DFT results

1. tetragonal Cs₂BF₄Cl in I4/mcm, tetragonal: DFT-r2SCAN net magnetization 0.00 μ_B/atom
2. cubic Pt₂MnTi in Fm3̄m, cubic: DFT-r2SCAN (remark: the magnetic order is undecided) net magnetization 0.00 μ_B/atom
3. rhombohedral hafnium(IV) nitride in R3̄m, rhombohedral: DFT-PBE net magnetization 0.00 μ_B/atom
4. hexagonal Be₂Sc in P6/mmm, hexagonal: DFT-PBE net magnetization 0.00 μ_B/atom
5. hexagonal AuCu₂K₃Te₃ in P6₃/mmc, hexagonal: DFT-PBE net magnetization 0.00 μ_B/atom
6. orthorhombic potassium tetrafluorocuprate(II) in Cmce, orthorhombic: r2SCAN+rVV10 (remark: the magnetic order is undecided) net magnetization 0.14 μ_B/atom
7. YRhAl4 in Cmcm: DFT-PBE net magnetization 0.00 μ_B/atom
8. hexagonal PtRaO₃ in P6₃mc, hexagonal: DFT-r2SCAN net magnetization 0.00 μ_B/atom
9. monoclinic Fe₂Rb₃O₆ in Pm, monoclinic: r2SCAN+U net magnetization 0.09 μ_B/atom
10. rhombohedral magnesium thioaluminate in R3m, rhombohedral: r2SCAN+rVV10 net magnetization 0.00 μ_B/atom
11. monoclinic selenium in C2/c, monoclinic: r2SCAN+D3 net magnetization 0.00 μ_B/atom
12. hexagonal Pt₃LiB in P6̄2m, hexagonal: DFT-PBE net magnetization 0.00 μ_B/atom
13. cubic ThPbO₃ in Pm3̄m, cubic: DFT-r2SCAN net magnetization 0.00 μ_B/atom
14. tetragonal Ni₂YGe₂ in I4/mmm, tetragonal: r2SCAN+rVV10 net magnetization 0.00 μ_B/atom
15. monoclinic TiZnLu₂O₆ in P2₁/c, monoclinic: r2SCANh net magnetization 0.00 μ_B/atom
16. monoclinic SnSiS₃ in P2₁/c, monoclinic: DFT-PBE net magnetization 0.00 μ_B/atom
17. orthorhombic disilyl telluride in Pmn2₁, orthorhombic: r2SCAN+D4 net magnetization 0.00 μ_B/atom
18. cubic HfScBiBaO₆ in F4̄3m, cubic: DFT-r2SCAN net magnetization 0.00 μ_B/atom
19. orthorhombic CoTaSi in Pnma, orthorhombic: DFT-PBE net magnetization 0.00 μ_B/atom
20. trigonal Ta₆Mg₃O₁₁ in P3̄m1, trigonal: DFT-PBE net magnetization 0.00 μ_B/atom
21. rhombohedral Co₄CaO₅ in R3̄m, rhombohedral: r2SCAN+U net magnetization 0.00 μ_B/atom
22. Zr2CS MAX phase in P63/mmc: DFT-PBE net magnetization 0.00 μ_B/atom
23. LiAgI2 in I41/amd: DFT-r2SCAN net magnetization 0.00 μ_B/atom
24. orthorhombic Al₆Co₃Ce in Cmcm, orthorhombic: DFT-r2SCAN net magnetization 0.03 μ_B/atom